{"compound": "U2Rh6B", "space_group": "Fm-3m", "system": "no spin", "method": "r2SCAN", "density [g/cm^3]": 13.56, "cohesive energy E_c [eV atom⁻¹]": 6.20, "DOS at E_F [per eV per atom]": 1.632}
{"compound": "Mg3TeS2", "space_group": "Pnma", "method": "r2SCAN", "E_form [eV atom⁻¹]": -1.42}
{"compound": "Be2AlCN", "space_group": "Pnma", "method": "r2SCAN", "total magnetic moment per atom [μ_B/atom]": 0.00}
{"compound": "Ba3Bi2TeO9", "space_group": "C2", "method": "r2SCAN", "density [g/cm^3]": 7.35, "cohesive energy E_c [eV atom⁻¹]": 4.65}